Calculated properties

1. Pd₁₂Au₃Sb (P4/mmm, tetragonal), platinum substituting for gold (site 1 of 2), 1 in 6: DFT-r2SCAN DOS within ~0.4 eV of EF 1.097 states/eV per atom
2. ScRu₂RhGa₄ (R-3m, rhombohedral): WC DOS within ~0.4 eV of EF 0.373 states/eV per atom
3. Np₃Se₄ (I-43d, cubic): BEEF-vdW DOS within ~0.4 eV of EF 1.847 states/eV per atom, spin polarization near EF 98.21 %, highest spin moment of any atom 4.125 μ_B
4. L21 Co₂FeSi, palladium substituting for silicon, 1 in 8: BEEF-vdW DOS within ~0.4 eV of EF 0.765 states/eV per atom, net spin magnetization integrated over the cell 43.36 μ_B, highest spin moment of any atom 2.854 μ_B
5. Hf5Te4 (I4/m), Mo substituting for Hf (12-fold site), 20% Mo: mBEEF DOS within ~0.4 eV of EF 0.458 states/eV per atom
6. Ba₄CaAl₅Sn (P-6m2, hexagonal), lead substituting for tin, 1 in 4: DFT-PBEsol (remark: doubtful) DOS within ~0.4 eV of EF 0.390 states/eV per atom
7. Nb₂SC MAX phase, neutral nitrogen interstitial defect, 32-atom cell: rSCAN DOS within ~0.4 eV of EF 0.430 states/eV per atom
8. Nb₃V₂N₅ (P-6m2, hexagonal), arsenic substituting for nitrogen (next to 3 Nb and 3 V), 1 in 20: rMS-RPBEl DOS within ~0.4 eV of EF 0.203 states/eV per atom
9. Ca2Cu2PAs (P-6m2), neutral Cu-on-Ca antisite, 24-atom cell: PBEsol+D3 DOS within ~0.4 eV of EF 0.134 states/eV per atom
10. CaMgLa₂ (P4mm, tetragonal), neutral oxygen interstitial defect, 32-atom cell: MS0 DOS within ~0.4 eV of EF 1.096 states/eV per atom
11. Y₄Ag₃Zn (P4/mmm, tetragonal), tin substituting for zinc, 1 in 4: r2SCAN+SOC DOS within ~0.4 eV of EF 0.711 states/eV per atom
12. Au (Fm-3m), Hf substituting for Au, 1 in 27: DFT-r2SCAN DOS within ~0.4 eV of EF 0.345 states/eV per atom
13. Sc₅HfCu₄ (P4/mmm, tetragonal): rev-vdW-DF2 DOS within ~0.4 eV of EF 0.967 states/eV per atom
14. Sc₁₀Ga₃Bi₃ (P-62m, hexagonal), neutral bismuth on the gallium site, 32-atom cell: DFT-r2SCAN DOS within ~0.4 eV of EF 0.708 states/eV per atom
15. Zr2PdNi3Al2 (P3m1), Sn substituting for Al (next to 3 Ni and 3 Pd), 1 in 8: DFT-HSE06 DOS within ~0.4 eV of EF 0.453 states/eV per atom
16. Hf4InGa (P4/mcc): DFT-HSE06 DOS within ~0.4 eV of EF 0.755 states/eV per atom
17. InAl₂N₂As (Cm, monoclinic), neutral nitrogen on the arsenic site (next to 3 Al and 1 In), 36-atom cell: vdW-DF2 DOS within ~0.4 eV of EF 0.058 states/eV per atom
18. VPt₁₄Zn (P4/mmm, tetragonal), neutral oxygen interstitial defect, 32-atom cell: r2SCAN+D3(BJ)-ATM DOS within ~0.4 eV of EF 0.948 states/eV per atom
19. rock-salt TiC (Fm-3m, cubic): r2SCAN-L DOS within ~0.4 eV of EF 0.148 states/eV per atom
20. Ti₄Ru₅Si (P4/mmm, tetragonal): rVV10 DOS within ~0.4 eV of EF 0.271 states/eV per atom
21. Y₆Bi₂Sb₃Te (P-1, triclinic), indium substituting for antimony (site 1 of 2), 1 in 9: DFT-PBEsol DOS within ~0.4 eV of EF 0.266 states/eV per atom
22. Nb₄W₃C₃N₄ (P3m1, trigonal), zirconium substituting for tungsten (site 3 of 3), 8.33% Zr: DFT-PBEsol DOS within ~0.4 eV of EF 0.236 states/eV per atom
23. NbRh (P4/mmm, tetragonal), copper substituting for rhodium, 1 in 16: HSE03 DOS within ~0.4 eV of EF 0.719 states/eV per atom
24. Sr₂Co₂O₅ (Cm, monoclinic), manganese substituting for cobalt (site 1 of 2), 1 in 8: DFT-PBEsol DOS within ~0.4 eV of EF 0.556 states/eV per atom, spin polarization near EF -45.91 %, net spin magnetization integrated over the cell 17.77 μ_B, highest spin moment of any atom 2.610 μ_B
25. WTi5C4Si2 (P3m1), Ge substituting for Si (next to 6 Ti), 1 in 8: DFT-HSE06 DOS within ~0.4 eV of EF 0.230 states/eV per atom
26. SrPd2Bi2 (P-1), neutral Pd vacancy (9-fold site), 30-atom cell: rev-vdW-DF2 DOS within ~0.4 eV of EF 0.500 states/eV per atom
27. Y₈InSn₅ (I-4, tetragonal), neutral yttrium on the tin site (site 2 of 2), 28-atom cell: DFT (LDA) DOS within ~0.4 eV of EF 0.816 states/eV per atom
28. Hf₂NiSi₃ (Fmmm, orthorhombic), neutral missing nickel atom, 36-atom cell: r2SCAN+rVV10 DOS within ~0.4 eV of EF 0.249 states/eV per atom
29. Ni₃Au₃InSn₅ (P3m1, trigonal), neutral gold on the nickel site (site 2 of 3), 36-atom cell: mBEEF DOS within ~0.4 eV of EF 0.409 states/eV per atom
30. TaCu₂Al (P4mm, tetragonal), neutral aluminum on the tantalum site, 32-atom cell: DFT-HSE06 DOS within ~0.4 eV of EF 0.321 states/eV per atom
31. 1T-TiS2 (P-3m1), Lu substituting for Ti, 1 in 9: rVV10 DOS within ~0.4 eV of EF 0.205 states/eV per atom
32. LaScTiIr2 (I-4m2), Hf substituting for Sc, 1 in 5: mTASK (remark: doubtful: the average over energy may be far from the value at the Fermi level itself, and can even change the other way) DOS within ~0.4 eV of EF 0.812 states/eV per atom